Compound & Case & Functional & Remark & Thermochemical threshold energy at 0 K [eV] \\
\hline
the gas-phase dissociative ionization e⁻ + Zr(NH2)3(NMe2) → Zr(NH2)2(NMe2) + NH2⁺ + 2 e⁻ & - & r2SCAN-D4//ωB97X-D3(BJ) & not checked against measurements & 15.08 \\
the gas-phase dissociative electron attachment e⁻ + Co(CO)2(NO)(N2) → Co(CO)2(NO)⁻ + N2 & - & r2SCAN-D4//ωB97X-D3(BJ) & not checked against measurements & -1.22 \\
gas-phase dissociative ionization e⁻ + Mg(OH)(OtBu) → Mg(OtBu) + OH⁺ + 2 e⁻ & - & ωB97M-V//ωB97X-D3(BJ) & not checked against measurements & 17.66 \\
TiCl⁻ formation by electron attachment to gas-phase TiClBr with loss of a neutral bromine atom & - & B2GP-PLYP-D3(BJ)//ωB97X-D3(BJ) & not checked against measurements & 3.31 \\
the gas-phase dissociative ionization e⁻ + InMe(AsH3) → In(AsH3) + CH3⁺ + 2 e⁻ & - & PBE0-D3(BJ)//ωB97X-D3(BJ) & not checked against measurements & 12.17 \\
ZrF3⁻ formation by electron attachment to gas-phase ZrHF3 with loss of a neutral hydrogen atom & - & r2SCAN-D4//ωB97X-D3(BJ) & not checked against measurements & 2.22 \\
gas-phase dissociative ionization e⁻ + SiMe3(StBu) → SiMe3 + StBu⁺ (rearranged) + 2 e⁻ & - & r2SCAN-D4//ωB97X-D3(BJ) & not checked against measurements & 9.88 \\
gas-phase reaction e + GeCl4(NH3) → GeCl3(NH3) + Cl⁺ + 2e & - & r2SCAN-D4//ωB97X-D3(BJ) & not checked against measurements & 16.29 \\
gas-phase dissociative electron attachment e⁻ + CuCp(thf) → Cu(thf) + Cp⁻ & thf: tetrahydrofuran & r2SCAN-D4//ωB97X-D3(BJ) & not checked against measurements & 1.40 \\
the gas-phase dissociative electron attachment e⁻ + SbI → Sb + I⁻ & - & CCSD(T)//ωB97X-D3(BJ) & not checked against measurements & -1.03 \\
the gas-phase dissociative electron attachment e⁻ + ClO2F → ClOF + O⁻ & - & ωB97M-V//ωB97X-D3(BJ) & not checked against measurements & 1.55 \\
gas-phase dissociative ionization e⁻ + Ta(NtBu) → Ta + NtBu⁺ (rearranged) + 2 e⁻ & - & ωB97M-V//ωB97X-D3(BJ) & not checked against measurements; unsure, as CCSD(T) disagrees; an atom's spin-orbit lowering may be too small & 11.51 \\
gas-phase ion-pair formation e⁻ + HfCl(NMe2) → Hf(NMe2)⁺ + Cl⁻ + e⁻ & - & CCSD(T)//ωB97X-D3(BJ) & not checked against measurements; the spin-orbit correction may lower a closed shell slightly too much; spin-contaminated & 7.68 \\
gas-phase dissociative ionization e⁻ + WOF4(OMe2) → WF4(OMe2)⁺ + O + 2 e⁻ & - & PBE0-D3(BJ)//ωB97X-D3(BJ) & not checked against measurements & 14.35 \\
gas-phase dissociative ionization e⁻ + SiMe3(O2CH) → SiMe3 + O2CH⁺ (rearranged) + 2 e⁻ & - & CCSD(T)//ωB97X-D3(BJ) & not checked against measurements & 12.94 \\
the gas-phase ion-pair formation e⁻ + WF2 → WF⁺ + F⁻ + e⁻ & - & PBE0-D3(BJ)//ωB97X-D3(BJ) & not checked against measurements; a ground state's spin is unsure & 10.88 \\
gas-phase dissociative electron attachment e⁻ + GaHMe → GaMe + H⁻ & - & ωB97M-V//ωB97X-D3(BJ) & not checked against measurements & 0.79 \\
gas-phase dissociative ionization e⁻ + SnMe2Br → SnMe2⁺ + Br + 2 e⁻ & - & B2GP-PLYP-D3(BJ)//ωB97X-D3(BJ) & not checked against measurements & 10.10 \\
gas-phase dissociative ionization e⁻ + ZnMe2(NHMe2) → ZnMe(NHMe2) + CH3⁺ + 2 e⁻ & - & PBE0-D3(BJ)//ωB97X-D3(BJ) & not checked against measurements & 13.05 \\
the gas-phase dissociative electron attachment e⁻ + SnH2I2 → SnH2I + I⁻ & - & r2SCAN-D4//ωB97X-D3(BJ) & not checked against measurements & -0.42 \\
the gas-phase dissociative electron attachment e⁻ + SnH2(vinyl) → SnH(vinyl) + H⁻ & - & PBE0-D3(BJ)//ωB97X-D3(BJ) & not checked against measurements & 1.34 \\
the gas-phase dissociative electron attachment e⁻ + SiMe2(OSiMe3)2 → SiMe2(OSiMe3) + OSiMe3⁻ & parent molecule: octamethyltrisiloxane & B2GP-PLYP-D3(BJ)//ωB97X-D3(BJ) & not checked against measurements & 3.15 \\
reaction VO(OH)3(g) + e⁻ → V(OH)3(g) + O⁻(g) & - & CCSD(T)//ωB97X-D3(BJ) & not checked against measurements; some of this molecule's thresholds have a large triples correction & 5.14 \\
gas-phase dissociative electron attachment e⁻ + InMe2(NHtBu) → InMe(NHtBu)⁻ + CH3 & - & ωB97M-V//ωB97X-D3(BJ) & not checked against measurements & 1.18 \\
gas-phase electron-impact dissociative ionization e + TaHF → TaF⁺ + H + 2e & - & CCSD(T)//ωB97X-D3(BJ) & not checked against measurements; a ground state's spin is unsure & 10.36 \\
reaction AlH(SH)(g) + e⁻ → Al(SH)(g) + H⁻(g) & - & PBE0-D3(BJ)//ωB97X-D3(BJ) & not checked against measurements & 1.24 \\
gas-phase dissociative ionization e⁻ + NHSiMe3 → SiMe3⁺ + NH + 2 e⁻ & parent molecule: trimethylsilylaminyl radical & r2SCAN-D4//ωB97X-D3(BJ) & not checked against measurements & 10.13 \\
gas-phase reaction e + ZnCl(OAc) → Zn(OAc) + Cl⁺ + 2e & - & ωB97M-V//ωB97X-D3(BJ) & not checked against measurements & 17.45 \\
gas-phase dissociative ionization e⁻ + SnH2(py) → SnH(py)⁺ + H + 2 e⁻ & py: pyridine & CCSD(T)//ωB97X-D3(BJ) & not checked against measurements & 8.40 \\
the gas-phase dissociative electron attachment e⁻ + N2O → NO⁻ + N & parent molecule: nitrous oxide & B2GP-PLYP-D3(BJ)//ωB97X-D3(BJ) & not checked against measurements & 4.89 \\
gas-phase dissociative ionization e⁻ + BH(NHMe)2 → BH(NHMe)⁺ + NHMe + 2 e⁻ & - & r2SCAN-D4//ωB97X-D3(BJ) & not checked against measurements & 11.71 \\
gas-phase dissociative electron attachment e⁻ + InBr3(OMe2) → InBr2(OMe2)⁻ + Br & - & B2GP-PLYP-D3(BJ)//ωB97X-D3(BJ) & not checked against measurements & 0.51 \\